First-principles data

## AlPt [P3m1, No. 156]
PET-OMat-S (machine-learned potential) results
enthalpy of formation: -0.59 eV/atom
experiment: AlPt (P213): formation enthalpy -47.95 kcal/mol (298 K)

## RuAlCl6 [R-3m], -2% uniaxial strain along [0001]
r2SCAN+rVV10 results
remark: not the ground state
net magnetic moment μ: 0.00 Bohr magnetons per atom

## CaC2 [P42/mnm]
evGW+BSE results
ground-state direct-exciton binding energy: 0.510 eV
n_BSE(589 nm): 1.827
experiment: CaC2 (I4/mmm): refractive index 1.75

## Ag₃As₆C₆Co [P3̄1m, No. 162]
PET-OMat-S (machine-learned potential) results
wavenumber of the lowest-lying optical phonon at the Brillouin zone centre (negative if imaginary): -66.31 cm^-1